Mg₂HfB₆ (space group P6/mmm) by linear response in r²SCAN -> electron-phonon coupling constant λ (r2SCAN) 0.42